Ti4InBiN2 (P-6m2), (11-20) surface, 6.4 Å film
functional: r²SCAN+SOC
remark: doubtful: it includes the strain energy of another functional's geometry
surface energy: 1.34 J m-2

Ta3Ir (Pm-3n), Mn substituting for Ta, 1 in 24
functional: PET-OMat-S (machine-learned potential)
substitution energy: 0.62 eV

Fe-Pt-Pd compound Fe3Pt2Pd (P2/m), (0 0 1) surface plane, 13.0 Å film
functional: DFT (r2SCAN)
magnetization M: 1.76 μB/atom

ordered YSc2.5Al0.5N4 (C2/m), C_N (next to 4 Sc and 2 Y), 1 in 16
functional: DFT (r2SCAN)
substitution energy: 4.05 eV

Rb2PdO2 (rubidium palladium oxide) (Cmc21), Ba_Rb (4-fold site), 1 in 12
functional: DFT-PBEsol
substitution energy: -0.90 eV

TiB2 (P-3m1), Zr substituting for Ti, 1 in 18
functional: DFT (LDA)
D(E) averaged from about 0.4 eV below to about 0.4 eV above EF: 0.138 states/eV per atom

Cs2MoOF5, (100)-oriented film, about 10 Å thick ({110} on the underlying cubic axes), with Br for the outermost F
functional: hybrid DFT (HSE06)
IP: 6.40 eV

Ac2O3 (actinium oxide) (P-3m1), neutral V_Ac, 30-atom cell
functional: DFT (r2SCAN)
average outward displacement of the defect's nearest neighbors: 0.377 Å
maximum host-atom displacement: 0.927 Å

V4AgGaC2 (P-6m2), (11-20) surface, 7.2 Å film
functional: WC
D(E) averaged from about 0.2 eV below to about 0.2 eV above EF: 0.828 states/eV per atom

(1 0 0)-oriented ordered ZnS0.25Te0.75 surface (I-42m), 5.9 Å film
functional: hybrid DFT (HSE06)
theoretical Eg: 2.19 eV

CoCr2SSe3 (P1)
functional: PBEsol+DMFT
long-time d-shell moment in the paramagnet (maximum over sites): 2.696 μB
max. d-shell μ_inst: 3.078 μB

MgAu5Al (P4/mmm), Ag substituting for Au (12-fold site), 1 in 20
functional: mBEEF
remark: doubtful: it includes the strain energy of another functional's geometry
substitution energy: 0.23 eV

ordered InSe0.75S0.25 (P2/m), isolated sheet, 2 layers
functional: rVV10
electron effective mass: 0.16 m_e

Y-Cu-Al compound YCuAl2 (C2/m), neutral V_Cu (site 1 of 2), 36-atom cell
functional: AM05
D(E) averaged from about 0.4 eV below to about 0.4 eV above EF: 0.550 states/eV per atom

In2SeS (P63mc), sheet, 1 layer
functional: rVV10
cleavage energy Ecl: 0.32 J m-2

PdNi2Ge2Si (P4mm), neutral V_Ge (next to 4 Ni, 4 Pd and 1 Si), 24-atom cell
functional: DFT (r2SCAN)
average outward displacement of the defect's nearest neighbors: -0.466 Å
maximum host-atom displacement: 2.813 Å

SrMg5P4 (P-3m1), neutral P vacancy (7-fold site), 40-atom cell
functional: DFT (r2SCAN)
remark: doubtful: the k-mesh, or the interpolation on it, may be too coarse
theoretical largest spacing between adjacent energy levels near the Fermi level: 0.645 eV
theoretical gap between the highest occupied and lowest unoccupied levels: 0.000 eV

SnZrS3 (tin zirconium sulfide) (Pnma)
functional: DFT-PBEsol
E_form: -1.17 eV atom⁻¹

Sr3AlO (strontium aluminum oxide) (Pm-3m)
functional: DFT (LDA)
theoretical Eg: 0.00 eV

AgTeCl3F3 (Fmm2)
functional: DFT-PBEsol
E_form: -1.15 eV atom⁻¹

SnGeSe3 (P21/c), isolated sheet, 1 layer
functional: rVV10
cleavage energy Ecl: 0.46 J m-2

Sc2Pt5Zn, (100) film, about 8 Å thick (on the ordered crystal's own axes), with Ir for the outermost Pt
functional: MVS
D(E) averaged from about 0.2 eV below to about 0.2 eV above EF: 0.445 states/eV per atom

ScAg2CoF7 (Imma), O substituting for F (next to 1 Sc), 1 in 28
functional: hybrid DFT (HSE06)
remark: not the ground state
theoretical largest spacing between adjacent energy levels near the Fermi level: 2.832 eV
total magnetization of the cell: 13 μB
largest atomic spin magnetic moment: 2.864 μB

Na2TeI6 (R-3)
functional: HSE06+D3
cell volume per atom: 39.9 A^3/atom

Mo3S5Te, neutral V_S (site 4 of 5) in a sheet, 27-atom cell
functional: HSEsol
theoretical largest spacing between adjacent energy levels near the Fermi level: 1.723 eV
theoretical gap between the highest occupied and lowest unoccupied levels: 1.723 eV

ZrSe2I2 (C2/m), isolated sheet, 2 layers
functional: r²SCAN+D3(BJ)
cleavage energy Ecl: 0.23 J m-2

CrPt6Sb (chromium platinum antimonide) (P4/mmm), neutral V_Pt (next to 8 Pt and 4 Sb), 32-atom cell, from the pure elements
functional: DFT-PBEsol
defect formation energy: 0.14 eV

MnFe2CuTe4 (P-42m)
functional: AM05
remark: not the ground state
D(E) averaged from about 0.4 eV below to about 0.4 eV above EF: 0.952 states/eV per atom
spin polarization P close to the Fermi level: -27.58 %
largest atomic spin magnetic moment: 2.389 μB

MoP2 (molybdenum phosphide) (Cmc21), Ag_Mo, 1 in 12
functional: PET-OMat-S (machine-learned potential)
substitution energy: 3.54 eV

Y4N3 (yttrium nitride) (I4/mmm)
functional: TPSS
D(E) averaged from about 0.4 eV below to about 0.4 eV above EF: 0.357 states/eV per atom

Na2AgP (Cmcm), neutral H interstitial, 32-atom cell
functional: hybrid DFT (HSE06)
theoretical largest spacing between adjacent energy levels near the Fermi level: 1.135 eV
theoretical gap between the highest occupied and lowest unoccupied levels: 0.000 eV

HfSTe (P-3m1), I_Te, 1 in 8
functional: DFT (LDA)
D(E) averaged from about 0.4 eV below to about 0.4 eV above EF: 0.340 states/eV per atom